Mo₂Ni₆P₃ (space group Pmmn, #59) (r2SCAN structure, axes a < c < b) was studied in HSE06 + Boltzmann transport with a constant relaxation time (remark: the same calculation in r2SCAN missed its lab check on Hall coefficients for a constant mean free path), where its ordinary R_H at 295 K (H ∥ a, low-field limit, negative if electron-like) equals -3.00 ×10⁻¹⁰ m³/C, its low-field ordinary Hall constant at 295 K for a field applied along the b direction (positive if hole-like) equals 5.23 ×10⁻¹⁰ m³/C, its low-field ordinary Hall coeff. (295 K, B ∥ c, n-type negative) equals 3.25 ×10⁻¹⁰ m³/C and its direction-averaged ordinary low-field Hall coefficient R_H at 295 K (negative for electrons) equals 1.83 ×10⁻¹⁰ m³/C.

gaseous CHF=CH (name: 2-fluorovinyl radical) was studied in binary-encounter-Bethe (BEB) theory on Hartree-Fock orbitals with an ωB97M-V threshold (remark: not checked against measurements), where its total electron-impact ionization cross section at 100 eV equals 4.95 Å², its total electron-impact ionization cross section at 200 eV equals 4.21 Å², its total electron-impact ionization cross section at 500 eV equals 2.62 Å² and its total electron-impact ionization cross section at 1000 eV equals 1.63 Å².

the first intermediate in the aqueous cleavage of the Si-N bond of Si(OH)3-NHSiH3 (a cluster model of silicon nitride) by NH2OH (by its O) (3 further explicit waters, etchant at 1 mol/L, associative path; at this point: adduct) was studied in B3LYP-D4/C-PCM, where its interatomic distance r(Si-N) for the bond to the departing group equals 2.002 angstrom.

Within HSE06 on r2SCAN geometries, an O atom (bonded to 1 In, 2 Ga and 1 Zn; 3.35 Å from the defect) at interstitial H (charge +1; as a hydroxyl; nearest metals Ga at 2.3 Å, In at 2.5 Å, In at 2.8 Å, In at 3.1 Å and Zn at 3.2 Å) in melt-quenched amorphous InGaZnO₄ (quench rate 3 K/ps) (remark: such values missed their lab check; a learned potential made the glass; the sign means little, as η is near 1) is found to have a C_Q(¹⁷O) of 2.02 MHz.

the junction of two (111)-oriented face-centered cubic copper crystals separated by 7 atomic planes of (110)-oriented body-centered cubic tantalum (listed from the bottom up, matched at 14:10:14 surface cells, strained by up to 2.1%, each crystal's close-packed rows turned from the last one's by 9° then 9°, the two leads aligned) was studied in DFT (r2SCAN) (remark: an idealized interface), where its σ_Bader(Cu, bottom) equals -3.9 e/nm², its areal Bader charge density of the Ta equals 7.8 e/nm² and its Bader charge per area on the upper Cu (positive = electron loss) equals -3.9 e/nm².

Within DFT-PBEsol, ZrO₂ with the monoclinic P21/c structure, Bi acceptors on 18.8% of the cation sublattice, O-site vacancies (4.69%) providing charge compensation (stress-free, one quasi-random Zr26Bi6O61 cell) is found to have a mean static dielectric constant at fixed strain of 22.9, a smallest principal value of ε_r^S (static) of 19.9, a middle principal static relative permittivity at fixed strain of 24.2 and a largest principal low-frequency dielectric constant, clamped (fixed strain) of 24.7.

Within RPBE ΔSCF on r2SCAN+rVV10 geometries, a C atom (bonded to 3 H and C; one of 2 alike) of intact adsorbed AlMe2(OiPr) on bare CoSi2(111), ending in a Si-Co-Si trilayer (coverage 0.91 per nm²) (remark: not checked against measurements; at best metastable, as a reacted form is lower) is found to have a core-level C 1s binding-energy shift (relative to C bonded to 3 H and C in gaseous AlMe2(OiPr), after adding the adsorbate-free surface's work function) of -0.50 eV.

The reaction Si-Si + H2O → Si-OH + H-Si of one molecule with one Si-Si bond in hydrogenated amorphous silicon carbide (SiC:H) with 42% H (modelled as Si40C44H60) (at one 2.4 Å bond picked as typical, with the attacked Si bonded to 1 H, 1 C and 2 Si, and the leaving Si to 3 C and 1 Si at angles of 89°, 111° and 119° to the bond) was studied in r2SCAN on r2SCAN+rVV10 geometries (remark: the same calculation in r2SCAN+rVV10 missed its lab check on reaction energies; the glass is a bond-switching model), where its energy of the product minus that of the free molecule plus the empty glass equals 0.32 eV.

Within ωB97M-V/SMD//B3LYP-D4 with no outer waters, the aqueous half-reaction [Cu(OH)2(H2O)3] + H⁺ + e⁻ ⇌ [Cu(OH)(H2O)] + 3 H2O (remark: this method missed its lab check; the method's mean absolute error on like measurements is 0.49 V) is found to have a standard electrode potential vs SHE of 1.02 V.

A surface O atom (bonded to 2 Si; 1.5 Å below the surface's top heavy atom; one of 7 alike) of α-quartz SiO₂(0001) surface at a geminal hydroxyl coverage of 9.7 nm⁻² was studied in PBEsol ΔSCF on r2SCAN+rVV10 geometries (remark: its lab check passed, but had no case like this), where its E_B(O 1s) (E_vac = 0, calibrated to one experimental line) equals 538.15 eV and its O 1s CLS relative to the substrate component equals 0.17 eV.

CH₃NH₂(a) → CH₃NH(a) + H(a) on NiSi(111)-Ni/Si was studied in rev-vdW-DF2 (remark: this method missed its lab check), where its energy barrier for the surface reaction from the adsorbed initial state equals 0.79 eV and its E_TS relative to the gas-phase reactant equals -0.68 eV.

Within scalar-relativistic r2SCAN, the Kr + Sr system (two neutral atoms in free space) (lowest electronic state found) is found to have an energy of the next electron configuration found above the lowest at 1.2 Å separation of 0.29 eV, an energy of the next electron configuration found above the lowest at 1.3 Å separation of 0.16 eV, an energy of the next electron configuration found above the lowest at 1.4 Å separation of 0.42 eV and an energy of the next electron configuration found above the lowest at 1.5 Å separation of 0.80 eV.